Calculated properties

When the gas-phase reaction BMe3(NHMe2) → BMe3 + HNMe2 is calculated with PBE0-D3(BJ) (remark: this method missed its lab check), the BDE_298 is 77.8 kJ/mol and the reaction entropy at 298 K and 1 bar is 196 J/(mol K).
We ran r2SCAN + T-matrix and Boltzmann transport on P on B's site in BN (F-43m) (charge +1, 1 unpaired electron, no free-carrier scattering, 1e20 defects/cm³) (remark: this method missed its lab check on dopants that give free carriers; the defect's scattering is probably a little low; leaves out scattering by the defect's spin or reorientation) and found that its mean phonon-defect scattering rate τ⁻¹ at a frequency of 3 THz is 0.11 ns⁻¹, its mean phonon-defect scattering rate τ⁻¹ at a frequency of 4 THz is 0.36 ns⁻¹, its mean phonon-defect scattering rate τ⁻¹ at a frequency of 6 THz is 2.2 ns⁻¹, its mean phonon-defect scattering rate τ⁻¹ at a frequency of 8 THz is 9.9 ns⁻¹, its mean phonon-defect scattering rate τ⁻¹ at a frequency of 12 THz is 170 ns⁻¹ and its mean phonon-defect scattering rate τ⁻¹ at a frequency of 16 THz is 130 ns⁻¹.
We ran B2GP-PLYP-D3(BJ)//ωB97X-D3(BJ) on gaseous AlH(OH)2 (name: hydridodihydroxoaluminium) (remark: not checked against measurements; a structure keeps a stray imaginary mode) and found that its adiabatic ionization energy (AIE) is 10.67 eV.
When an isolated slab with 4 metal-atom layers built from bulk ferroelectric Pca21 Hf0.5Zr0.5O2 in the (101) orientation (P_s along c, interleaved Hf and Zr atomic layers, nothing adsorbed) is calculated with PBEsol on r2SCAN+rVV10 geometries (remark: not checked against measurements; includes the effect of the field from its faces' net charge), the surface excess energy per unit area relative to the parent crystal, averaged over both sides is 1.706 J/m2 and the energy difference E − E_m (m: bulk monoclinic P21/c phase) is 1035.0 meV per cation.
We ran RPBE//rev-vdW-DF2 on the splitting of surface-bound NH3 into surface-bound NH2 and H on the ruthenium (0001) surface already carrying 1.9 ethylcyclopentadienyl ligands per square nanometer (slab cell with a surface area of 1.59 nm²) (remark: not checked against measurements) and found that its reaction energy E_rxn, non-interacting separate adsorbates is -0.16 eV.
We ran hybrid DFT (HSE06) on a nearest-neighbor O_i–P_Si pair in beta-trisilicon tetranitride (charge 0, spin 1/2, about Cs symmetry, nucleus: Si with 4 N at 1.73 to 1.75 Å, 3.34 Å from the atom with the most spin, mean of 2 alike) (remark: the isotropic part lacks core polarization) and found that its A_iso(²⁹Si) is 2.31 MHz and its ²⁹Si anisotropic hyperfine parameter b (with A∥ = a + 2b) is -0.52 MHz.
When an O atom (bonded to H and C, and to Al of the surface) of intact adsorbed HCOOH on bare NiAl(110) (coverage 1.08 per nm²) is calculated with PBEsol ΔSCF on r2SCAN+rVV10 geometries (remark: not checked against measurements), the O 1s BE shift (adsorbate-free surface WF added, ref. O bound to H and C in HCOOH gas) is -3.14 eV.
When the reaction Si-H* + SiH3Cl → Si-SiH2Cl* + H2 on Si(100)-(2×1):H with one H per dimer atom (in-plane cell area 1.18 nm²) is calculated with optB88-vdW//r2SCAN+rVV10 (remark: r2SCAN+rVV10 missed its lab check on barriers), the activation energy E_a referenced to the adsorbed state is 2.12 eV and the energy of the transition state with respect to the separated reactants is 1.78 eV.
We ran ωB97M-V/SMD//B3LYP-D4 on the wet-etch step in which H3PO4 in water breaks the Zr-O bond of the ZrO2 cluster model ZrF3-OZr(OH)3 (plus 3 explicit H2O, etchant conc. 1 M, route beginning with attachment of the incoming group to the metal) (remark: this method missed its lab check; the change with temperature is unreliable; the metal has fewer neighbors than in many solids, so may react far more easily than its film; the metal may hold too few waters; ωB97M-V's barriers on metals are below measured ones; forms with a further bridge, which can be much lower, were left out) and found that its free energy of activation ΔG_act (80 °C, max. rise from reactants or any prior minimum) is 62.7 kJ/mol, its log10 of the Eyring rate constant per bond (s⁻¹) at 80 °C and 1 M etchant is 3.6, its free energy of activation ΔG_act (160 °C, max. rise from reactants or any prior minimum) is 62.4 kJ/mol and its log10 of the Eyring rate constant per bond (s⁻¹) at 160 °C and 1 M etchant is 5.4.
When gaseous PH2(CF3) (name: (trifluoromethyl)phosphine) is calculated with r2SCAN-D4//ωB97X-D3(BJ) (remark: not checked against measurements), the adiabatic ionization energy (AIE) is 10.00 eV.
When the gas-phase ion-pair formation e⁻ + AsH2Me → AsHMe⁺ + H⁻ + e⁻ is calculated with PBE0-D3(BJ)//ωB97X-D3(BJ) (remark: not checked against measurements), the thermochemical threshold E_th(0 K) is 10.96 eV.
When the (10-11) surface plane of vanadium disilicide (P6_222) (outer planes as cut: VSi/V/VSi/Si at depths of 0.0/0.6/1.1/1.7 Å) is calculated with RPBE//rev-vdW-DF2 (remark: not checked against measurements), the γ_surf (at mid-range chemical potentials) is 2.44 J/m2.